Calculated properties

At the PBEsol on HSE06 geometries level, a pair made of arsenic at the silicon position and a native carbon interstitial (As_Si–C_i) in 4H-SiC (4H polytype, charge 0, spin 1/2, on the hexagonal site of Si, about Cs symmetry) shows a total net spin on arsenic atoms of 0.02 electrons, a total net spin on carbon atoms of 0.79 electrons and a total net spin on silicon atoms of 0.19 electrons.